Calculations on SbTeI in C2/m with DFT (r2SCAN) yield an electronic permittivity of 10.87.

With DFT (r2SCAN), we obtain for AuInSiTe₄ in I4̄ a density of 6.07 g/cm³, an energy above competing phases of 40 meV/atom and a cohesive energy of 3.01 eV/atom.

Calculations on CoRhAl₂ in Fm3̄m with DFT-PBEsol yield a formation energy of -0.8 eV/atom.

With DFT (r2SCAN), we obtain for NiP₈ in I4̄ a formation energy of -0.1 eV/atom.

Calculations on Cs2RbLuF6 in Fm-3m with HSE06, on the structure from r2SCAN yield an electronic permittivity in HSE06 of 2.08.

Calculations on NbIr3 in Pm-3m with DFT-PBEsol yield a phonon-limited resistivity at 300 K along the best direction of 7.62 μΩ cm, a ratio of the highest to the lowest resistivity by direction of 1.00, a phonon-limited resistivity at 77 K by Ziman's formula of 1.08 μΩ cm, a rise of the phonon-limited resistivity with temperature at 300 K of 0.36 % per K, a Drude lifetime of the electrons at 300 K of 20.5 fs and a plasma energy in PBEsol of 5.59 eV.

Calculations on Lu₂PBr in R3̄m with DFT (r2SCAN) yield a density of 8.33 g/cm³, a cohesive energy of 4.80 eV/atom and a states at Fermi level of 0.319 per eV per atom.

Calculations on Cs₂CaSiO₄ in I4̄ with DFT (r2SCAN) yield a net magnetic moment of 0.0 μB/atom.

With Boltzmann equation in PET-MAD, on a structure that the potential relaxed and DFT didn't, we obtain for NiAsP₇ in C2/m (temperature: 300) a mean lattice thermal conductivity at 300 K by the Boltzmann equation in a learned potential of 16.61 W/(m K), a lattice thermal conductivity in its best direction at 300 K by the Boltzmann equation in a learned potential of 35.08 W/(m K), a lattice thermal conductivity in its worst direction at 300 K by the Boltzmann equation in a learned potential of 5.56 W/(m K), a ratio of the best direction's lattice thermal conductivity to the worst's at 300 K by the Boltzmann equation in a learned potential of 6.31, a mean lattice thermal conductivity with one isotope of each element at 300 K by the Boltzmann equation in a learned potential of 16.71 W/(m K) and a mean width of the phonons, as a share of their frequency, at 300 K by the Boltzmann equation in a learned potential of 0.6 %.

With DFT (r2SCAN), we obtain for Ac₂Zr₃O₉ in P2/c an electronic permittivity of 4.34, a lowest optical vibration at Γ of 23 cm⁻¹, a highest vibration at Γ, with the longitudinal shift of 814 cm⁻¹ and a mean frequency of the polar vibrations of 31 cm⁻¹.

Calculations on RbTlBr₂ in P4/mmm with hybrid DFT (HSE06) yield a calculated band gap of 2.7 eV.

With hybrid DFT (HSE06), we obtain for monoclinic AgO a calculated band gap of 0.9 eV. Measurements on AgO (P21/c) find a band gap of 0.7 eV (monoclinic).